r2SCAN gives a (110) slab of monoclinic gadolinium oxide GdO$_2$ (space group C2/m) (O-terminated, with Gd beneath) an empty surface states below conduction bottom of 2.99 eV and a tensile surface stress averaged over directions of 0.9 N/m. r2SCAN+rVV10 predicts that a (010) slab of orthorhombic vanadium selenide VSe$_5$ (space group Cmcm) (terminated by 2 Se, with Se beneath) has a surface energy of 0.1 J/m². r2SCAN+rVV10 predicts that a self-trapped hole polaron in orthorhombic barium gallium selenide BaGa$_2$Se$_4$ (space group Cccm) (remark: no self-trapped carrier was found) has a trapping energy of 0.00 eV. r2SCAN with HSE06 band edges predicts that a Si$_\text{Al}$ center in theta-Al$_2$O$_3$ (space group C2/m) (site 4i at 0.09 0 0.3, in the growth that favours it most) (remark: further charges may be stable) has a formation energy with Fermi level at valence band top (charge +1) of -3.48 eV and a formation energy with Fermi level at valence band top (charge -1) of 8.99 eV. r2SCAN+rVV10 with HSE06 band edges gives a Sr$_\text{Cs}$ center in cubic Cs$_2$GeCl$_6$ (space group Fm$\bar{3}$m) (remark: further charges may be stable) a unpaired electrons (charge +1) of 0.00 and a unpaired electrons (charge 0) of 1. r2SCAN+rVV10 with HSE06 band edges gives a Co$_\text{Mg}$ center in tetragonal magnesium mercury cadmium telluride MgHg$_2$CdTe$_4$ (space group I$\bar{4}$2m) (in the growth that favours it most) a formation energy with Fermi level at valence band top (charge +3) of 1.16 eV, a formation energy with Fermi level at valence band top (charge +2) of 1.04 eV, a formation energy with Fermi level at valence band top (charge 0) of 0.33 eV and a formation energy with Fermi level at valence band top (charge -1) of 1.51 eV. r2SCAN with HSE06 band edges predicts that a V$_\text{O}$ center in orthorhombic lanthanum rhodium oxide LaRhO$_3$ (space group Pnma) (site 8d at 0.2 0.55 0.7) (remark: further charges may be stable) has an emission width at 300 K (hole capture at charge -1) of 0.27 eV. r2SCAN+rVV10 predicts that the (010) surface of NbSbF10 (space group P-1) (ending in F over F and F) has a surface energy of 0.1 J/m². HSE06 gives a C$_\text{Si}$-P$_\text{Si}$ pair in beta-Si$_3$N$_4$ (space group P6$_3$/m) a binding energy (positive if they attract) (C_Si(0) + P_Si(+1) → C_Si–P_Si(+1)) of 0.35 eV, a binding energy (positive if they attract) (C_Si(-1) + P_Si(+1) → C_Si–P_Si(0)) of 1.60 eV, a binding energy (positive if they attract) (C_Si(0) + P_Si(-1) → C_Si–P_Si(-1)) of 1.50 eV and a binding energy (positive if they attract) (C_Si(-2) + P_Si(-1) → C_Si–P_Si(-3)) of 0.86 eV. r2SCAN with HSE06 band edges predicts that a substitutional Bi impurity at the Pb site in Pb2SmAl3O8 (space group Pn-3m) (remark: further charges may be stable; The perfect crystal gains by a distortion that a defect or a carrier set off in another calculation, so it is probably unstable at 0 K, and these numbers are for the undistorted form) has an emission width at 300 K (hole capture at charge 0) of 0.71 eV. r2SCAN+rVV10 predicts that rhombohedral intermetallic Ba$_2$Ni$_2$Ir (space group R$\bar{3}$m) has a layer thickness between outermost nuclei of 4.83 Å, a layer strain when freed of 0.4 %, a layer spacing in the crystal of 9.28 Å and a shortest contact between layers of 4.34 Å. r2SCAN predicts that a (001) slab of orthorhombic intermetallic YMg$_5$Rh$_6$ (space group Cmmm) (terminated by a half-occupied layer of YMg$_2$, with 3 Rh beneath) has a work function of 3.1 eV. r2SCAN+rVV10 with HSE06 band edges gives a V$_\text{S}$ center in triclinic ordered Sb$_2$Se$_{2.625}$S$_{0.375}$ (space group P$\bar{1}$) (site 2i at 0.12 0.81 0.3, in the growth that favours it most) (remark: further charges may be stable) a formation energy with Fermi level at valence band top (charge +2) of -0.53 eV, a formation energy with Fermi level at valence band top (charge +1) of 0.41 eV and a formation energy with Fermi level at valence band top (charge 0) of 1.00 eV. r2SCAN predicts that a dilute S impurity in cubic iridium germanide Ir$_3$Ge$_7$ (space group Im$\bar{3}$m) (remark: it replaces Ge; with a chemical potential of 0.0 eV for the replaced atom) has a heat of solution from its element of 0.80 eV. r2SCAN+U gives a (10$\bar{1}$) slab of monoclinic NdNiB$_5$O$_{10}$ (space group P2$_1$/c) (O-terminated, with B (out of BO), a half-occupied layer of O, O (out of BO) and O beneath) (remark: 4f moments left out) a moment within spheres of topmost atoms (Ni) of 1.65 μB. r2SCAN predicts that an O$_\text{S}$-Re$_\text{Mo}$ pair in 2H-MoS$_2$ (space group P6$_3$/mmc) (remark: at or just beyond a band edge in HSE06) has a transition level above valence band (0/-1) of 1.17 eV. r2SCAN+rVV10 gives monoclinic cadmium tin bromide CdSnBr$_4$ (space group C2/m) a formation energy of -0.9 eV per atom. r2SCAN with HSE06 band edges predicts that an O$_\text{i}$ center in triclinic BaZnP$_2$O$_7$ (space group P$\bar{1}$) (in the growth that favours it most) (remark: further charges may be stable) has a formation energy with Fermi level in mid gap of 2.61 eV. r2SCAN+rVV10 with HSE06 band edges predicts that a H$_\text{i}$ center in tetragonal ordered InAs$_{0.5}$P$_{0.5}$ (space group P$\bar{4}$m2) (in the growth that favours it most) has a formation energy with Fermi level at valence band top (charge +1) of 0.92 eV, a formation energy with Fermi level at valence band top (charge 0) of 1.80 eV and a formation energy with Fermi level at valence band top (charge -1) of 2.92 eV. r2SCAN gives a (10$\bar{1}$1) slab of hexagonal calcium nickel boride Ca$_5$Ni$_{15}$B$_4$ (space group P6$_3$/mmc) (Ca-terminated, with 3 Ni beneath and, on the other side, CaNi-terminated, with B beneath) a mean surface energy of 1.79 J/m² and a mean tensile surface stress averaged over directions of 1.4 N/m. r2SCAN+rVV10 with HSE06 band edges predicts that Si on Ga's site in Ag2Ga2TeSe3 (space group C2) has a transition level above valence band (+1/0) of 1.35 eV and a transition level below conduction band (+1/0) of 0.01 eV. r2SCAN gives a (111) slab of cubic yttrium rhodium carbide YRh$_3$C (space group Pm$\bar{3}$m) (terminated by a half-occupied layer of C, with YRh$_3$ beneath) an outer atoms move out from slab middle (C) of -0.34 Å. r2SCAN with HSE06 band edges predicts that a Pr$_\text{Ca}$ center in orthorhombic calcium gallium oxide CaGa$_2$O$_4$ (space group Pna2$_1$) (site 4a at 0.11 0.0 0, in the growth that favours it most) has a formation energy with Fermi level in mid gap of -1.13 eV. r2SCAN with HSE06 band edges predicts that a S$_\text{N}$ center in monoclinic lithium nitride LiN$_3$ (space group C2/m) (site 4i at 0.38 0 0.26) (remark: further charges may be stable) has a zero phonon line (hole capture at charge -1) of 2.70 eV, a relaxation energy (hole capture at charge -1) of 1.17 eV, a mean phonon energy (hole capture at charge -1) of 69 meV, a lower bound on the Huang Rhys factor (hole capture at charge -1) of 16.8, a classical barrier to nonradiative capture (hole capture at charge -1) of 0.50 eV and an emission peak if radiative (hole capture at charge -1) of 1.53 eV.